With DD-r2SCANH, we obtain for BiSeO3Cl (space group P212121) a calculated largest spacing between adjacent energy levels near the Fermi level of 5.628 eV and a calculated E<sub>LUMO</sub> − E<sub>HOMO</sub> of 5.628 eV.
Calculations on orthorhombic LiBi<sub>3</sub>O<sub>4</sub>At<sub>2</sub> (space group Amm2, No. 38) with DFT (PBEsol) yield an E<sub>f</sub> of -1.25 eV/atom.